compound & system & theory & remark & overall barrier to wall passage through the defect, lower-barrier direction [eV] & overall energy barrier for the domain wall to pass the defect, harder direction [eV] \\
\hline
substitutional N_O defect at the (010) 180° domain wall of Pca2_1 Hf$_{0.5}$Zr$_{0.5}$O$_{2}$ & with the tetragonal pattern kept and the polar layers in register, cations ordered in planes that alternate along c, at -1% biaxial strain across the polar axis, charge -1, defect at (0.25, 0.75, 0.25) of the non-polar parent's cell, 3-fold O site, one defect per 53 Å² of wall, wall moving with oxygen staying in its cation tetrahedron & r2SCAN+rVV10 & not checked against measurements; the wall slides freely from some places; uncorrected for its images' field, which can attract the wall & 0.440 & 0.483 \\